{"compound": "Sc3SnO", "space_group": "Pm-3m", "method": "r2SCAN+rVV10", "ΔHf [eV atom⁻¹]": -1.66}
{"compound": "orthorhombic Sn2U", "space_group": "Cmmm, No. 65", "method": "r2SCAN meta-GGA", "ρ [g cm⁻³]": 9.93, "E_hull (compound itself excluded from the hull) [meV/atom]": -30, "cohesive energy per atom [eV atom⁻¹]": 4.31, "electronic DOS g(EF) [per eV per atom]": 0.48}
{"compound": "Mo3N2", "space_group": "R-3m", "method": "r2SCAN meta-GGA", "bulk modulus B [GPa]": 340}
{"compound": "(103) triclinic B2Pd13 surface", "space_group": "P-1, No. 2", "method": "r2SCAN meta-GGA", "work function Φ [eV]": 5.07}